{"formula": "Cl transport along the coincidence interface of Mo(110) with Ru(0001)", "case": "matched at 15:16 surface cells, rotated by 24.7°, Ru strained by 3% and 0.9%", "xc": "RPBE", "remark": "the same calculation in r2SCAN missed its lab check; an idealized interface", "energy of the substitutional Cl above the most stable state of Cl there [eV]": 0.00, "energy of the pair of substitutional Cl and a vacancy on Mo sites above the most stable state of Cl there [eV]": 1.09, "energy of the Cl interstitial or interstitialcy above the most stable state of Cl there [eV]": 1.80}
{"formula": "MFM capacitor of o-phase (Pca21) Hf0.5Zr0.5O2 (001) with its TaC(001) top and bottom electrodes shorted", "case": "8 cation planes thick, ordered alloy, rock-salt TaC strained to fit the film, abrupt single-domain model, polarization counted from cubic fluorite, at the interface that the polarization points away from", "xc": "r2SCAN+rVV10", "remark": "not checked against measurements; the electrode is strained by up to 5.3%; the film reconstructed here", "distance from the film's outermost cations to the electrode's first plane [Å]": 2.67, "buckling of the electrode's first plane [Å]": 0.13, "Bader charge of the nearer half of the electrode [e/nm²]": 1.59, "mean Bader charge of the film's outermost O [e]": -1.34, "greatest height of the film's O beyond its outermost cations [Å]": 0.66}
{"formula": "amorphous ternary oxide containing indium and gallium in a mole ratio of 2 to 1", "case": "In atom (neighbours O at 2.13, 2.13, 2.16, 2.19, 2.25 and 2.29 Å; nearest metal Ga at 3.08 Å), defect-free, quenched sample 6", "xc": "r2SCAN", "remark": "not checked against measurements; a learned potential made the glass", "initial-state In 1s binding-energy shift (relative to its element's mean in the defect-free film) [eV]": -0.28}
{"formula": "hydroxylated monoclinic HfO2(-111) slab carrying 2.3 bridging and 2.3 terminal OH groups per square nanometer", "case": "band of the C-H stretch of CH bonded to two C and Ru (4 modes per cell) at the reacting site after the step O-H* + Ru(EtCp)(dmpd) → O-Ru(EtCp)* + Hdmpd (dmpd = 2,4-dimethylpentadienyl), 1.3 nm² cell", "xc": "rev-vdW-DF2", "remark": "the product may have lower forms", "mean length of the stretching bonds [Å]": 1.091}
{"formula": "amorphous ternary oxide containing indium and gallium in a mole ratio of 3 to 1", "case": "O atom (bonded to 3 In and 1 Ga; 2.95 Å from the defect) at an O vacancy (charge +2; the missing O was bonded to 2 In and 2 Ga; nearest metals Ga at 2.3 Å, In at 2.3 Å, Ga at 2.4 Å, In at 2.6 Å and Ga at 3.4 Å)", "xc": "r2SCAN", "remark": "not checked against measurements; a learned potential made the glass; includes a lasting rearrangement of the glass; without the cell's charged background, about 0.2 eV higher per unit of positive charge; with the core hole its sign may differ", "initial-state O 1s binding-energy shift (relative to its element's mean in the defect-free film) [eV]": 0.52, "initial-state O 1s binding-energy shift (relative to the same atom without the defect) [eV]": 0.16}
{"formula": "reaction Ir(MeCp)(cod)* → Ir(cod)* + (MeCp)* on Ir(211) precovered with 1.1 (MeCp) per nm²", "case": "1.82 nm² cell, cod: 1,5-cyclooctadiene", "xc": "optB88-vdW//rev-vdW-DF2", "remark": "the same calculation in rev-vdW-DF2 missed its lab check on clean surfaces' barriers; an adsorbate's ring lies on the surface, and has nearly left its metal", "activation barrier from the adsorbed reactant [eV]": 0.30}
{"formula": "bare β-Ga2O3(010)", "case": "surface O atom (bonded to 2 Ga, and to Ga of the adsorbate; level with the adsorbate-free surface's top heavy atom) beside reacted GaMe3 (split into C2H6Ga (on O) and CH3 (on Ga)), coverage 0.73 per nm²", "xc": "r2SCAN on r2SCAN+rVV10 geometries", "remark": "the surface is metastable, as it has a lower form; other products may be lower", "Bader charge of O (ground state) [e]": -1.30, "Bader charge of O (with the core hole, counting its charge) [e]": -0.79}
{"formula": "quartz (SiO2)", "sg": "No. 154", "case": "Zr-Li pair (Zr_Si–Li_i), in its lowest form at each charge", "xc": "r2SCAN", "remark": "the supercell may bias an open shell's anisotropy; not checked against measurements", "slope of the formation energy with tensile biaxial strain in the (001) plane (charge 0) [meV/%]": -252, "slope of the formation energy with tensile strain under uniaxial stress along [100] (charge 0, minimum over orientations) [meV/%]": -142, "slope of the formation energy with tensile strain under uniaxial stress along [100] (charge 0, maximum over orientations) [meV/%]": -33}